DFT results

Calculations on Sc-doped wurtzite GaN with Sc on 29.2% of cation sites (stress-free, one quasi-random Ga34Sc14N48 cell, single domain) with r²SCAN+rVV10 (remark: not checked against measurements) yield a piezoelectric constant e33 of 1.58 C/m², a piezoelectric constant e31 of -0.53 C/m², a piezoelectric constant e15 of -0.27 C/m² and a piezoelectric constant e31,f of a clamped film of -1.29 C/m². Calculations on MoO(NH2)Cl4* rearrangement to MoO(HCl)(NH)Cl3* over Mo/N-terminated β-Mo2N(001) with rev-vdW-DF2 (remark: this method missed its lab check) yield an activation barrier from the adsorbed reactant of 1.77 eV. Calculations on polar orthorhombic (Pca21) HfO2 ((001) film at -1% biaxial strain, uniform polarization reversal through the tetragonal structure) with r²SCAN+rVV10 yield a mean travel of the anions relative to the cations of 0.588 Å and an effective charge of an anion over its travel of -1.98 e. With rev-vdW-DF2, we obtain for the reaction CH2C(C)CH* → CH2CC* + CH* on Si-terminated tetragonal MoSi2(112) (remark: this method missed its lab check; the surface itself rearranges) an activation barrier from the adsorbed reactant of 2.11 eV. With PBEsol on r²SCAN geometries, we obtain for the Al PKA in AlN in P6_3mc, hexagonal (wurtzite structure, bonded to 4 N, 192-atom cell at 0 K, kicked about 3° off the line of one of its bonds, towards that neighbour, 3° from pointing at a bonded neighbour, 108° from the c axis, on a line that passes 0.1 Å from the N atom 1.9 Å ahead, one trajectory after a recoil of 20.6 eV) (remark: not checked against measurements) a potential energy over the perfect crystal's (at the trajectory's highest frame) of 14.70 eV. With r²SCAN+rVV10, we obtain for a C atom (bonded to 2 F and C, and to O of the surface) of intact adsorbed hexafluorobutadiene on (0001) face of ruthenium with 25% of its hcp hollows filled by oxygen in a 2×2 superstructure (coverage 0.99 per nm²) (remark: at best metastable, as a reacted form is lower; a bond of the surface opens) a shortest bond length C-F of 1.35 Å, a longest bond length C-F of 1.37 Å, a bond length C-C of 1.55 Å, a bond length C-O (to the surface) of 1.35 Å and a height above the adsorbate-free surface's top heavy atom of 1.4 Å. With r²SCAN, we obtain for CsK2 in P63/mmc (r2SCAN structure) a mean Fermi velocity of 5.75 ×10⁵ m/s. With RPBE on rescaled r²SCAN geometries, we obtain for a freestanding 3.07-nm-thick (111)-oriented thin film of CoSi2 in Fm-3m, cubic (30 atomic layers, both faces Si-terminated and cut 0.77 Å above the next Co layer, with 8.2 O atoms/nm² adsorbed in an ordered layer on the top face, 300 K, current along [10-1]) (remark: not checked against measurements) a ballistic conductance per width (Fermi level shifted by -0.2 eV) of 32.3 G₀/nm, a ballistic conductance per width (Fermi level shifted by -0.1 eV) of 30.9 G₀/nm, a ballistic conductance per width (Fermi level shifted by +0.1 eV) of 27.6 G₀/nm and a ballistic conductance per width (Fermi level shifted by +0.2 eV) of 25.7 G₀/nm. Calculations on cobalt diffusion by exchange with a vacancy in VN in P-6m2, hexagonal (on V's site, paired with a vacancy of V) with r²SCAN yield a Bader charge of Co (in the lowest state) of 0.88 e, a magnetic moment of Co (in the lowest state) of 1.87 μB, a relaxation volume (in the lowest state) of -2.2 Å³, a shortest Co-N distance (in the lowest state) of 2.10 Å and a shortest Co-V distance (in the lowest state) of 2.60 Å. With harmonic transition-state theory on RPBE//rev-vdW-DF2, we obtain for splitting of Rh(C2H5)F5* into RhF5* + C2H5* on the mixed aluminum/rhodium-terminated RhAl(110) surface (remark: no saddle, as the path falls straight to the products; a reactant or product has no intact minimum; further bonds break past the saddle) a log10 of the backward rate constant in s⁻¹ (300 °C, per site at unit coverages) of -7.8. Calculations on B2H6 on Si(110) whose top Si atoms each carry one H (coverage 0.80 per nm², intact) with r²SCAN+rVV10 yield a net Bader charge on the adsorbate of -0.01 e and a vacuum level shift on adsorption of -0.01 eV. Calculations on the reaction AlCpCl* → AlCl* + (Cp)* on Al/Sc-terminated Al3Sc(111) with RPBE//rev-vdW-DF2 yield an activation barrier from the adsorbed reactant of 0.33 eV. Calculations on the F_O defect in a-In-Ga-O (In/Ga = 1/1) (at an O site originally bonded to Ga at 1.82 Å, In at 2.03 Å, Ga at 2.11 Å) with DD-PBE0 (remark: a learned potential made the glass; not checked against measurements; one site in one model) yield a reaction energy of filling the O vacancy (negative if favourable) (from ½F2, charge 0 when empty and +1 when filled, Fermi level at the conduction band minimum) of -3.31 eV and a reaction energy of filling the O vacancy (negative if favourable) (from ½F2, charge +2 when empty and +1 when filled, Fermi level at the conduction band minimum) of -5.81 eV. Calculations on interfacial Mg in the Cu(111)/two-layer graphene coincidence supercell (one solute atom per 0.66 nm², matched at 12:13 surface cells, rotated by 16.1°, graphene strained by -1.5% and -1.5%) with rev-vdW-DF2 (remark: the same calculation in r2SCAN missed its lab check; an idealized interface, with no sites tried inside the graphene) yield a Rice-Wang change in the work of separation per solute atom (negative if embrittling) (solute on the Cu fracture surface) of -0.07 eV. With r²SCAN, we obtain for C in place of Si close to the boundary between the SiO2 film and the 4H-SiC(1-100) substrate (2.0 Å into the 4H-SiC from interface 1, at a site bonded to 4 C, Fermi level at the VBM of 4H-SiC, against graphite and Si) (remark: one site in one model; includes a wider rearrangement of the stack; not checked against measurements) a formation energy (charge +2) of 5.62 eV. With DD-r²SCAN, we obtain for interstitial C in diamond-cubic Ge in Fd-3m (net spin 0 μB at charge 0 and 1 μB at charge -1) (remark: the spin is unsure) a mass-weighted displacement ΔQ between the charge states (0/-1) of 8.97 amu^½ Å and a largest displacement of an atom between the charge states (0/-1) of 0.67 Å. With optB88-vdW//rev-vdW-DF2, we obtain for the fragmentation of surface-bound CH2NC into CH2 and CN adsorbates on NiSi(010) (Ni and Si in the terminating layer, unit cell edges b < a < c) (remark: the same calculation in rev-vdW-DF2 missed its lab check) an activation barrier from the adsorbed reactant of 1.06 eV. With r²SCAN+rVV10, we obtain for the 8-formula-unit anatase TiO2 cell containing 1 substitutional Ba_Ti and 2 interstitial H_i (lowest arrangement found, stress-free, space group Cm, the ideal anatase cell's axes a ≤ b) (remark: this method missed its lab check) a soft-mode frequency along a of 174 cm-1, a soft-mode frequency along b of 242 cm-1, a soft-mode frequency along c of 278 cm-1, a soft-mode share of the ionic permittivity along a of 0.21, a soft-mode share of the ionic permittivity along b of 0.50 and a soft-mode share of the ionic permittivity along c of 0.15. With LDA on r²SCAN+rVV10 geometries, we obtain for a free-standing (110) film of 6 cation layers cut from tetragonal (P42/nmc) Hf0.5Zr0.5O2 (indexed on a 3.6 × 3.6 × 5.2 Å cell, Hf and Zr in alternate planes, with 1 HF taken up on each face per 26 Å² cell) (remark: not checked against measurements; it may have no barrier to the lower form; sensitive to the arrangement of H; only metastable) a magnitude of the difference between its faces' vacuum levels of 0.01 eV. Calculations on the gas-phase dissociative ionization e⁻ + AlMe2Et → AlMe2⁺ + C2H5 + 2 e⁻ with r²SCAN-D4//ωB97X-D3(BJ) (remark: not checked against measurements) yield a thermochemical threshold energy at 0 K of 9.23 eV. Calculations on the attack of HCl(aq) that breaks the Si–N bond of Si(OH)3-NHSiH3 (a cluster representing silicon nitride) (3 further explicit waters, etchant at 1 mol/L, its parts already together, associative path) with PBE0-D3(BJ)/SMD//B3LYP-D4 (remark: this method missed its lab check; the change with temperature is unreliable; ωB97M-V's Si-N barriers are far below those from measured etch rates) yield a log10 of the Eyring rate per bond in s⁻¹ (80 °C, 1 mol/L of preassociated etchant) of 4.2. Calculations on an N atom (bonded to 1 Al at 1.91 Å and 3 Ga at 1.95 to 2.11 Å; 3.1 Å from the defect's centre; 6.2 Å into the Al0.25Ga0.75N from the interface at the N face (000-1) of Al0.25Ga0.75N) at an N vacancy (charge -1; 6.1 Å into the Al0.25Ga0.75N from the interface at the N face (000-1) of Al0.25Ga0.75N) in a stack of Al2O3 on Al0.25Ga0.75N(0001) with HSE06 (remark: one small model of the interface; the glass has partly ordered) yield an intrinsic-atomic-orbital (IAO) charge of N (ground state) of -0.89 e. With PBEsol (partly with r²SCAN force constants) + T-matrix and Boltzmann transport, we obtain for interstitial H in wurtzite BeO in P63mc (charge -1, no free-carrier scattering, 1e20 defects/cm³, averaged over directions) (remark: the same calculation in r2SCAN missed its lab check on dopants that give free carriers; the defect's scattering is probably a little low) a reduction of the lattice thermal conductivity at 300 K of 44 % and an added thermal resistivity at 300 K of 2.1 m K/kW. Calculations on CF3COOH adsorbed on bare C54-TiSi2(001) (coverage 0.64 per nm², intact) with optB88-vdW (remark: the thin slab distorts; the surface is metastable, as it has a lower form) yield a shortest bond from adsorbate O to surface Ti of 2.21 Å.